Simulation summary

When aniline adsorbed on a free monolayer of MoS2 (coverage 0.72 per nm², intact) is calculated with r2SCAN+rVV10, the d_min(C_ads···S_surf), nonbonded is 3.38 angstrom.
We ran r2SCAN+rVV10 on CO adsorbed on a free monolayer of WS2 (coverage 0.72 per nm², intact) and found that its d_min(C_ads···S_surf), nonbonded is 3.53 angstrom and its maximum change in C–O bond length upon adsorption is 0.001 angstrom.